{"compound": "tetragonal perovskite BTO", "system": "biaxially strained by -1% in the (001) plane", "measured": "unstrained BaTiO3 (P4mm): a = 4.01 Å", "method": "DFT-PBE", "lattice constant a [Å]": 3.951, "lattice constant c [Å]": 4.305}
{"compound": "Zn2SSe", "space_group": "R3m", "system": "(11-20) surface, 3.9 Å film", "method": "RPBE", "remark": "doubtful: it includes the strain energy of another functional's geometry", "surface energy [J/m2]": 0.12}
{"compound": "Al2Cd", "space_group": "I4/mmm", "system": "(100) surface, 7.6 Å film", "method": "PET-OMAD-S (machine-learned potential)", "surface energy [J/m2]": 0.82}
{"compound": "MgP2S6Ti", "space_group": "C2", "method": "DFT-r2SCAN", "remark": "not the ground state", "magnetic moment [μB/atom]": 0.20}
{"compound": "rammelsbergite (nickel diarsenide)", "space_group": "Pnnm", "system": "(100) facet, 7.0 Å slab", "method": "DFT-PBEsol", "work function [eV]": 4.86}
{"compound": "Ti2C", "space_group": "R-3m", "method": "DFT-PBE", "formation energy [eV/atom]": -0.69}
{"compound": "C54-titanium disilicide(100) surface", "system": "6.0 Å slab", "method": "DFT (LDA)", "density of states within about 0.2 eV of the Fermi level [states/eV per atom]": 0.708}
{"compound": "SnSiS4", "space_group": "P-4m2", "system": "neutral Si vacancy, 24-atom cell", "method": "PBE+D3(BJ)", "remark": "doubtful: the moment doesn't fit the electron count, so bands are partly filled on this k-mesh", "net spin moment of the cell [μB]": 2.226, "largest spin moment on one atom [μB]": 0.302}
{"compound": "rhombohedral indium(III) oxide(10-11) surface", "system": "9.2 Å slab", "measured": "In2O3 (Ia-3): electron affinity = 4.45 eV", "method": "HSE06@PBE", "electron affinity [eV]": 5.79}
{"compound": "Ni3Cl5Br", "space_group": "Cm", "system": "sheet, 2 layers", "method": "vdW-DF2", "remark": "doubtful", "electron affinity [eV]": 5.94}
{"compound": "Cs2Mg2Br3I3", "space_group": "Pm", "method": "PBE+D3(BJ)", "calculated widest gap near the Fermi level [eV]": 3.577, "calculated gap between filled and empty levels [eV]": 3.577}
{"compound": "Mn2Fe5Co", "space_group": "C2/m", "method": "DFT-PBEsol", "density of states within about 0.4 eV of the Fermi level [states/eV per atom]": 1.185, "spin polarisation near the Fermi level [%]": 34.76, "largest spin moment on one atom [μB]": 2.241, "energy of mixing from MnFe3 and MnCo3 in the R-3m structure [meV/atom]": -4.742}
{"compound": "MgO4Sn3", "space_group": "Pmm2", "system": "sheet, thickness of 2 layers", "method": "DFT (LDA)", "calculated smallest direct gap [eV]": 1.727}
{"compound": "In3P2As", "space_group": "Imm2", "method": "MS2", "hole mass (harmonic mean over directions) [m_e]": 0.093}
{"compound": "zinc-blende CdSe", "space_group": "F-43m", "system": "(110) surface, 8.7 Å film", "measured": "CdSe (wurtzite, P63mc): ionisation energy = 6.62 eV ((110) face, photothreshold)", "method": "HSE06@PBE", "ionization potential [eV]": 6.28}
{"compound": "GaBPAs", "space_group": "P3m1", "method": "AM05", "density of states within about 0.4 eV of the Fermi level [states/eV per atom]": 0.089}
{"compound": "B20 manganese monosilicide", "measured": "ordered moment = 0.4 μB (B20, for Mn, approximate, low-temperature helical phase)", "method": "AM05", "density of states within about 0.2 eV of the Fermi level [states/eV per atom]": 0.754, "spin polarisation near the Fermi level [%]": -26.16, "largest spin moment on one atom [μB]": 0.912}
{"compound": "HgSe3Te2Zn4", "space_group": "R3m", "method": "PET-OMAD-S (machine-learned potential)", "remark": "without LO-TO splitting", "highest zone-center phonon [cm-1]": 230}
{"compound": "Mo2SSe7W2", "space_group": "P3m1", "system": "Bi_W (site 2 of 2), 1 in every 6 substituted", "method": "PBE+D3(BJ)", "lattice constant a [Å]": 3.325, "lattice constant c [Å]": 25.26, "mean distance from the doped site to its 6 nearest neighbours [Å]": 2.804, "change in volume per atom [%]": 3.404}
{"compound": "Al2GaInSb4", "space_group": "Cm", "method": "DFT-PBEsol", "electron effective mass [m_e]": 0.04}
{"compound": "ordered RuGe0.75Si0.25", "space_group": "R3", "system": "Ga_Si, 1 in every 4 substituted", "method": "DFT-PBE", "remark": "doubtful: it includes the strain energy of another functional's geometry", "substitution energy [eV]": 0.61}
{"compound": "indium(III) nitride", "system": "(10-10) film, ~12 Å thick, outermost In replaced by Al", "method": "DFT (LDA)", "electron affinity [eV]": 5.04}
{"compound": "TiSnSe4", "space_group": "P2/m", "system": "As substituting for Se (next to 1 Sn and 2 Ti), 1 in 16", "method": "optB88-vdW", "density of states within about 0.4 eV of the Fermi level [states/eV per atom]": 0.330}
{"compound": "ZrSSe", "space_group": "R3m", "system": "sheet, 3 layers", "method": "PBE+D3(BJ)", "cleavage energy [J/m2]": 0.45}
{"compound": "Ag2In3", "system": "(0001) film, ~12 Å thick, outermost In replaced by Al", "method": "DFT-PBEsol", "work function [eV]": 4.37}
{"compound": "AlGa2InO6", "space_group": "R3", "method": "DFT (LDA)", "density [g/cm³]": 6.362, "mean distance to the nearest neighbour [Å]": 1.919, "lattice constant a [Å]": 5.029, "lattice constant c [Å]": 13.49, "mean distance from In to its 6 nearest neighbours [Å]": 2.149, "mean distance from Ga to its 6 nearest neighbours [Å]": 2.001}
{"compound": "Cu2GeMnS4", "space_group": "Pmn21", "method": "rSCAN", "magnetic moment [μB/atom]": 0.62}
{"compound": "ordered Ga0.375Al0.625As", "space_group": "P3m1", "system": "Zn_Ga (site 2 of 3), 1 in every 9 substituted", "method": "DFT-PBE", "substitution energy [eV]": 0.78}
{"compound": "tellurium", "system": "(0001) film, ~14 Å thick, outermost Te replaced by Se", "method": "DFT-r2SCAN", "work function [eV]": 5.12}
{"compound": "C2SiTa", "space_group": "P3m1", "system": "C_i (q = 0), 36-atom supercell, elemental reference states", "method": "RPBE", "remark": "doubtful: it includes the strain energy of another functional's geometry", "formation energy [eV]": 2.14}
{"compound": "AuInTe2", "space_group": "R3m", "system": "(11-20) surface, 4.6 Å film", "method": "DFT-PBE", "electron affinity [eV]": 3.84}
{"compound": "ordered Sr0.5Ca0.5F2(11-20) surface", "space_group": "R-3m", "system": "5.9 Å slab", "method": "DFT-PBEsol", "ionization potential [eV]": 6.37}